Q: What does HISS give for an As vacancy with added 2 H near the interface of Al2O3 on Ga-terminated GaAs(001) (1.7 Å into the GaAs from interface 1, the upper cation-terminated (001) face of GaAs against Al2O3) (remark: one site in one model; one charge is only metastable; the passivant doesn't stay bonded at the defect; the defect moves or rebonds away from this site; includes a wider rearrangement of the stack; its depth differs with its charge; the same calculation in HSE06 missed its lab check)?
A: The transition level above valence band of GaAs (+3/+1) is -0.44 eV and the transition level above valence band of GaAs (+2/+1) is -1.64 eV.

Task: estimate the r²SCAN result for a gallium vacancy near the interface of HfO₂ with the (110) surface of GaAs (1.1 Å from interface 2 toward the GaAs bulk, bottom (110) GaAs/HfO₂ boundary, bonds to 3 As + 1 O) (remark: one site in one model; one charge is only metastable; includes a wider rearrangement of the stack; the defect moves or rebonds away from this site; not converged with the cell's size; the same calculation in HSE06 missed its lab check).
Answer: transition level above valence band of GaAs (-1/-2) 1.15 eV